First-principles data

According to r2SCAN, the (100) surface of Ti2Nb3N5 (C2/m) (10.2 Å film) has an E_vac − E_F of 3.16 eV. According to r2SCAN, a film with its surfaces parallel to the (110) planes of RhNiAl2 intermetallic (around 12 angstroms thick, outermost aluminum swapped out for titanium) has an E_vac − E_F of 4.47 eV.